[PBEsol] lutetium bismuth scandium oxide (LuBiSc2O6) (P4/mmm): density ρ = 7.430 g/cc, average distance from each atom to its closest neighbor = 2.148 Å, length of lattice vector a = 3.991 Å, c lattice constant = 7.997 Å, average distance from the Sc site to its 6 nearest neighbors = 1.998 Å
[PBE] manganese iridium iron nitride (Mn6IrFeN2) (Fm-3m): density ρ = 9.615 g/cc, average distance from each atom to its closest neighbor = 2.025 Å, length of lattice vector a = 7.479 Å, average distance from the Fe site to its 12 nearest neighbors = 2.644 Å
[PBEsol] cesium lithium sulfide (CsLiS) (P6_3/mmc): density ρ = 3.527 g/cc, average distance from each atom to its closest neighbor = 2.826 Å, length of lattice vector a = 4.258 Å, c lattice constant = 10.31 Å, average distance from the Cs site to its 12 nearest neighbors = 3.562 Å
[PBEsol] Co2Pd2GeSi3 (Pm): density ρ = 7.672 g/cc, average distance from each atom to its closest neighbor = 2.320 Å, length of lattice vector a = 5.373 Å, unit-cell edge length b = 3.267 Å, c lattice constant = 6.011 Å, angle between the a and c axes of the conventional cell = 90.11 °
[PBE] vanadium niobium carbide (VNbC2) (Imma): density ρ = 6.822 g/cc, average distance from each atom to its closest neighbor = 2.148 Å, length of lattice vector a = 6.147 Å, unit-cell edge length b = 8.686 Å, c lattice constant = 6.122 Å
[PBE+D3(BJ)] Sn2ZrTe3S2Se (P3m1): density ρ = 5.932 g/cc, average distance from each atom to its closest neighbor = 2.738 Å, length of lattice vector a = 3.850 Å, c lattice constant = 18.63 Å, average distance from the Zr site to its 6 nearest neighbors = 2.741 Å
[PBE] Zn3AsBi (Cmme): density ρ = 6.551 g/cc, average distance from each atom to its closest neighbor = 2.623 Å, length of lattice vector a = 7.819 Å, unit-cell edge length b = 9.262 Å, c lattice constant = 6.720 Å, average distance from the Zn site to its 2 nearest neighbors = 2.561 Å
[PBEsol] YNbO4 (yttrium orthoniobate) (P-4m2): density ρ = 6.040 g/cc, average distance from each atom to its closest neighbor = 2.088 Å, length of lattice vector a = 3.555 Å, c lattice constant = 5.347 Å, average distance from the Y site to its 4 nearest neighbors = 2.164 Å [lab value: YNbO4 (C2/c): density = 5.52 g/cm³]